Computed values

Within SevenNet-0 (machine-learned potential), Sr$_{2}$H$_{2}$O$_{2}$ClBr (P3m1) is found to have a c$_{44}$ of 9.45 GPa, a Poisson's ratio from the Hill-averaged bulk and shear moduli of 0.313, a longitudinal wave velocity of the polycrystalline aggregate of 3.854 km s⁻¹, a speed of sound (shear waves, polycrystal) of 2.010 km s⁻¹ and an elastic Debye temperature θ$_{D}$ of 246.3 K.
Al$_{2}$HfN$_{2}$ (R$\bar{3}$m) was studied in RPA@r²SCAN, where its formation energy per atom equals -1.01 eV per atom.
InAl2P2Sb (Cm) (+2.4% uniaxial strain along [100]) was studied in GGA-PBEsol (remark: without LO-TO splitting), where its highest phonon wavenumber at q = 0 (without LO–TO splitting) equals 417 cm^-1.
Within GGA-PBEsol, Cu$_{3}$AgCl$_{4}$ (I$\bar{4}$2m) (+0.8% (001) biaxial strain) is found to have an average volume per atom of 20.1 Å^3/atom.